Calculated properties

Crystal  Space group  Case  Theory  Remark  Result
indium zinc oxide (amorphous, 1 In per 3 Zn)  -  O atom (bonded to 1 In and 3 Zn; 2.64 Å from the defect) at an O vacancy holding one H (charge -1; as H on metal; the missing O was bonded to 1 In and 3 Zn; nearest metals Zn at 2.0 Å, Zn at 2.1 Å, Zn at 2.4 Å, In at 2.5 Å and Zn at 3.1 Å)  HSE06 on r2SCAN geometries  such values missed their lab check; a learned potential made the glass; it may ionize in a larger cell; metals trap two of the electrons, and in HSE06 such forms are almost never as stable as charge +1; includes a lasting rearrangement of the glass  nuclear quadrupole coupling constant C_Q of ¹⁷O 5.00 MHz
cubic Ni1 Si2  Fm-3m, No. 225  Ni–Si vacancy pair  r²SCAN  this method missed its lab check on diffusion in compounds; which defect holds an off-stoichiometry is unsure  Q (formation plus migration), stoichiometric crystal at 300 °C 2.92 eV
gaseous C6H6  -  name: benzene  binary-encounter-Bethe (BEB) theory on Hartree-Fock orbitals with an ωB97M-V threshold  not checked against measurements  peak position of the electron-impact ionization cross section 74 eV
O vacancy at the 180° domain wall on (010) in polar orthorhombic (Pca2₁) Hf<sub>0.5</sub>Zr<sub>0.5</sub>O<sub>2</sub>  -  Pbca-type DW (tetragonal-mode reversal, no polar-layer shift), alternating (001) cation planes, charge state +2, 3-coordinate O site at (0.25, 0.75, 0.25) of the nonpolar parent, 53 Å² of DW per defect, DW migration with O crossing the cation plane  HSE06 on r2SCAN+rVV10 geometries  not checked against measurements  domain-wall motion barrier without the defect, for the same wall area 0.849 eV
clean Si0.25Ge0.75(001)-2×1  -  band of the wag of SiH2 bonded to two Si (mixed with the twist of SiH2 bonded to two Si; one mode per cell) at the reacting site after the step Si2H6(g) → Si2H5* + H* (at the two atoms of one dimer (bare Si and bare Si)), in-plane cell area of 2.5 nm²  r2SCAN+rVV10  not checked against measurements; this method's intensities are noisy on Si and Ge, and weak ones by twofold or more; the product may have lower forms  absolute IR intensity A per cell (E-field perpendicular to the surface) 3.1 km/mol
GaN(10-10) (clean surface)  -  surface Ga atom (bonded to 3 N, and to O of the adsorbate; level with the adsorbate-free surface's top heavy atom) beside intact adsorbed EtOH, adsorbed at an areal density of 1.01/nm²  r2SCAN ΔSCF on r2SCAN+rVV10 geometries  its lab check passed, but had no case like this; its calibration, in a metal, may not carry over; at best metastable, as a reacted form is lower  Ga 2p3/2 XPS binding energy referred to the vacuum level of the surface before adsorption and calibrated to a single measured peak 1121.85 eV
unimolecular decomposition of SeCl(NH<sub>2</sub>)(g) to Se(NH<sub>2</sub>)(g) and Cl(g)  -  -  ωB97M-V//ωB97X-D3(BJ)  not checked against measurements  bond dissociation energy at 0 K 2.55 eV
rutile TiO2 with 2 In for Ti and 2 F for O in 8 formula units  -  lowest arrangement found, stress-free, space group Amm2  HSE06 on r2SCAN+rVV10 geometries  not checked against measurements  calculated band gap 3.8 eV
aqueous reaction with reactants HF and Ge(OH)(GeH<sub>3</sub>)<sub>3</sub> and products H<sub>2</sub>O and GeF(GeH<sub>3</sub>)<sub>3</sub>  -  purely implicit solvation in pure water, undissociated molecules at 1 M  ωB97M-V/SMD//B3LYP-D4  checked against only a few measurements; the continuum hydrates HF too weakly  free-energy change ΔG from reactants to products at 25 °C -33.4 kJ mol⁻¹; electronic energy of reaction -41.8 kJ mol⁻¹
pseudomorphic Ir overlayer on Ta(100)  -  coverage of 1 monolayer  r2SCAN+rVV10  -  electronic work function (EWF) 4.49 eV; shortest adlayer–Ta(substrate) interatomic distance, first adlayer 2.62 Å; Bader charge per atom in the first layer -1.19 e; magnitude of the Hirshfeld spin population N↑ − N↓ per atom in the top layer 0.00 μ_B; top-layer d-band center, ε<sub>d</sub> − E<sub>F</sub> -2.05 eV
interfacial Mn at coincident Mo(001)/TiN(001)  -  solute coverage 1 atom per 0.79 nm², 8:9 coincidence cell, 45° rotation, TiN strained -0.7% and -0.7%  r²SCAN  this method missed its lab check; an idealized interface, with no sites tried inside the TiN  Rice-Wang strengthening energy per solute atom (positive = strengthening, negative = embrittling), solute remaining on the TiN surface 2.79 eV; change in interfacial work of separation ΔW<sub>sep</sub> per area, solute on the TiN side after fracture 0.56 J m-2
elementary reaction Ta(CH<sub>3</sub>C(CH<sub>2</sub>)CH<sub>3</sub>)I4* → TaI<sub>4</sub>* + CH<sub>3</sub>C(CH<sub>2</sub>)CH<sub>3</sub>* on the Al termination of Al<sub>3</sub>Ta(110)  -  -  optB88-vdW//rev-vdW-DF2  this method puts whole depositions too far uphill  Δ<sub>r</sub>E for separately adsorbed species -1.09 eV
gaseous W(C6H6)2  -  name: bis(benzene)tungsten  binary-encounter-Bethe (BEB) theory on Hartree-Fock orbitals with an ωB97M-V threshold  not checked against measurements; Hartree-Fock's electronic state may differ from DFT's  total ionisation cross section σ<sub>ion</sub> for 8 eV electrons 5.21 Å²; total ionisation cross section σ<sub>ion</sub> for 10 eV electrons 7.91 Å²; total ionisation cross section σ<sub>ion</sub> for 12 eV electrons 10.7 Å²; total ionisation cross section σ<sub>ion</sub> for 15 eV electrons 14.7 Å²; total ionisation cross section σ<sub>ion</sub> for 20 eV electrons 21.4 Å²; total ionisation cross section σ<sub>ion</sub> for 30 eV electrons 30.7 Å²
amorphous In-Ga-Zn oxide (In:Ga:Zn = 5:1:3)  -  In atom (neighbours O at 2.04, 2.20, 2.21, 2.35 and 2.43 Å; H at 1.89 Å; nearest metal Zn at 3.18 Å; 1.89 Å from the defect) at an O vacancy holding one H (charge +1; as H on metal; the missing O was bonded to 3 In and 1 Zn; nearest metals Zn at 1.6 Å, In at 2.1 Å, In at 2.6 Å, Zn at 3.0 Å and In at 3.0 Å)  HSE06 on r2SCAN geometries  such values missed their lab check, which had only other elements; a learned potential made the glass  ¹¹⁵In quadrupolar coupling constant C_Q -295 MHz; asymmetry η<sub>Q</sub> of the quadrupole coupling tensor 0.68
Cu(acac)2(ad) → Cu(CH<sub>3</sub>C(O)CHC(CH<sub>2</sub>)O)(acac)(ad) + H(ad) on the (111) face of copper  -  acac: acetylacetonate  rev-vdW-DF2  this method puts whole depositions too far uphill  Δ<sub>r</sub>E for separately adsorbed species 0.16 eV
gaseous Ru(EtCp)(CO)  -  name: carbonyl(ethylcyclopentadienyl)ruthenium  ωB97M-V without VV10//ωB97X-D3(BJ)  not checked against measurements  mean electronic polarisability at zero frequency 18.9 Å³
adsorption system of RuO<sub>4</sub> on hydroxylated ZrO<sub>2</sub>(-111) (monoclinic phase), 4.5 bridging OH nm^-2  -  undissociated, 0.75 molecules/nm²  rev-vdW-DF2//r2SCAN+rVV10  not checked against measurements; a bond of the surface opens  electronic adsorption energy ΔE<sub>ads</sub>, exothermic negative -1.08 eV
hydroxylated wz-ZnO(10-10) (surface densities in nm⁻²: terminal OH 3.0, bridging OH 3.0, H<sub>2</sub>O 3.0)  -  band of the torsion of OH bonded to Zn (4 modes per cell), in-plane cell area of 1.3 nm²  r2SCAN+rVV10  such values missed their lab check in r2SCAN+rVV10  intensity-weighted average harmonic wavenumber 455 1/cm; harmonic wavenumber after deuteration (H → D) 344 1/cm
InGaZnO<sub>4</sub> in a low-density amorphous state at 4.75 g/cm³  -  O atom (bonded to 1 In, 1 Ga and 2 Zn; 3.34 Å from the defect) at an O vacancy holding one H (charge -1; as H on metal; the missing O was bonded to 1 Ga and 2 Zn; nearest metals Ga at 1.8 Å, Zn at 2.3 Å, Zn at 2.7 Å, In at 3.1 Å and Ga at 3.8 Å)  r²SCAN  such values missed their lab check; a learned potential made the glass; metals trap two of the electrons, and in HSE06 such forms are almost never as stable as charge +1  nuclear quadrupole coupling constant C_Q of ¹⁷O 2.93 MHz; asymmetry η<sub>Q</sub> of the quadrupole coupling tensor 0.18
near-interface N vacancy in Si<sub>2</sub>N<sub>2</sub>O/Si(001)  -  interface 2, depth 0.7 Å into a-Si<sub>2</sub>N<sub>2</sub>O, 3 silicon neighbors  HISS  one site in one model; one charge is only metastable; the defect moves or rebonds away from this site; the same calculation in HSE06 missed its lab check  (+1/0) charge transition level above the Si VBM 1.51 eV; (+1/-1) charge transition level above the Si VBM 1.44 eV
a single Si adatom on bare C54-TiSi2(001)  -  -  r2SCAN+rVV10  this method missed its lab check on barriers; the thin slab distorts; the surface is metastable, as it has a lower form  hopping diffusion barrier E<sub>hop</sub> along the lowest-barrier direction 1.089 eV; activation energy for surface diffusion by hopping, second-lowest-barrier direction 1.270 eV
α-quartz SiO<sub>2</sub>  P3<sub>2</sub>21, No. 154  lead atom occupying a silicon lattice site (Pb<sub>Si</sub>), charge 0, atom: Si with 4 O at 1.60 to 1.62 Å, 3.3 Å from the defect  HSE06 ΔSCF on r2SCAN geometries  such values missed their lab check; the frozen core may make Si's shifts 10 to 20% too large  ΔE<sub>B</sub>(Si 2p) relative to the perfect crystal -0.33 eV
S substituting for Al at the Σ5 (210)[001] symmetric tilt grain boundary in L12 Al3Sc  -  one solute atom per 1.12 nm²  GGA-PBEsol  not checked against measurements  minimum segregation energy over all sites, relative to a substitutional site in bulk Al<sub>3</sub>Sc (negative if bound) -1.22 eV
amorphous HfO2 with 6.7 OH per nm²  -  reaction O-[C6H11]* + HfCl4 → O-HfCl3* + [C6H11]Cl at a full inhibitor layer of 3-hexyne (bound by hexyne + H* → C6H11*; 2.5 per nm²), less one molecule per cell,, 1.19 nm² cell  r2SCAN+rVV10  one patch of a glass that a learned potential made  transition-state Bader charge of the reacting O atom -1.24 e; transition-state Bader charge of the reacting C atom -0.43 e; transition-state Bader charge of the reacting Hf atom 2.56 e; transition-state Bader charge of the reacting Cl atom -0.67 e